Calculated properties

| crystal | symmetry | functional | remark | energy of mixing from Pb2MgGeS4 and Pb2MgGeSe4 in the Pmm2 structure [meV/atom] |
|---|---|---|---|---|
| Pb₄Mg₂Ge₂SeS₇ | Fmm2 | r2SCAN meta-GGA | doubtful: the cell and its end members may not have kept one structure | 3.139 |